Calculations on MnNi5P (P4/mmm, No. 123) with r2SCAN meta-GGA yield a magnetization M of 0.64 Bohr magnetons per atom.